Calculated properties

crystal	system	functional	calculated band gap [eV]
ZrSn2PtSe8	2D sheet, both in-plane lattice constants changed by +0.75%	PBEsol	0.3